Ge2 Nd1 Ni2 (#139)
functional: PET-OMat-S (machine-learned potential)
formation energy per atom: -0.69 eV atom⁻¹

Ag9 In1 Sn2 (#187)
functional: PBEsol
remark: doubtful: it includes the strain energy of another functional's geometry
formation energy per atom: 0.10 eV atom⁻¹